First-principles data

crystal & system & theory & total spin population on the B atoms [electrons] & total spin population on the Mg atoms [electrons] & total spin population on the N atoms [electrons] \\
\hline
hexagonal boron nitride & nitrogen–magnesium defect pair (NB–MgB), q = +2, S = 1/2, approximately C1 symmetry, experimental lattice & r²SCAN on HSE06 geometries & 0.01 & 0.00 & 0.99 \\